When CsCa4P2As (P4/mmm) is calculated with DFT (PBEsol), the E_f is -0.89 eV atom⁻¹.